First-principles data

formula & space group & functional & result \\
\hline
trigonal In$_{2}$SbSeS & P$\bar{3}$m1 & r2SCAN+rVV10 & crystallographic density D$_{x}$ 5.19 g/cm³; energy above the lowest-energy combination of other phases 40 meV atom⁻¹; cohesive energy E$_{c}$ 3.29 eV atom⁻¹ \\
La4O4TeF2 & I4/mmm & r2SCAN & crystallographic density D$_{x}$ 6.24 g/cm³; energy above the lowest-energy combination of other phases 2 meV atom⁻¹; cohesive energy E$_{c}$ 6.60 eV atom⁻¹ \\
hexagonal Au$_{3}$Ti$_{8}$N$_{6}$ & P6$_{3}$/mmc & r2SCAN & crystallographic density D$_{x}$ 8.78 g/cm³; cohesive energy E$_{c}$ 6.00 eV atom⁻¹; Fermi-level density of states 0.446 per eV per atom \\
trigonal SiOS$_{3}$ & P3$_{1}$ & r2SCAN+rVV10 & crystallographic density D$_{x}$ 2.00 g/cm³; energy above the lowest-energy combination of other phases 164 meV atom⁻¹; cohesive energy E$_{c}$ 4.36 eV atom⁻¹ \\